{"formula": "an As dangling bond (backed by two Ga and one As) with added H near the interface of Al2O3 on As-terminated GaAs(001)", "case": "1.2 Å into the GaAs from interface 2, the lower As-terminated (001) face of GaAs against Al2O3", "xc": "HSE06", "remark": "one site in one model; a lower structure may be missing; not checked against measurements", "binding energy (positive if bound) relative to interstitial H 7.3 Å into the GaAs (Fermi level at the VBM of GaAs) [eV]": 0.89, "binding energy (positive if bound) relative to interstitial H 7.3 Å into the GaAs (Fermi level at mid-gap of GaAs) [eV]": 0.89, "binding energy (positive if bound) relative to interstitial H 7.3 Å into the GaAs (Fermi level at the CBM of GaAs) [eV]": 0.06}